DFT results

At the WC level, tellurium [Pm3̄m, #221] shows an electronic density of states near the Fermi level (within about 0.4 eV) of 0.584 states/eV per atom. According to DFT-PBEsol, chlorine at the oxygen position (site 4 of 4) in Re₃MoO₁₂ [P4/mmm, #123] (site fraction 1/24) (remark: doubtful: the cell isn't fully relaxed) has an electronic density of states near the Fermi level (within about 0.4 eV) of 0.240 states/eV per atom. According to MS2, SnGeCSi₂ [Cm, #8] has an electronic density of states near the Fermi level (within about 0.4 eV) of 0.237 states/eV per atom. According to optB86b-vdW, NiAuSn₆Bi₂ [C2, #5] has an electronic density of states near the Fermi level (within about 0.4 eV) of 0.464 states/eV per atom.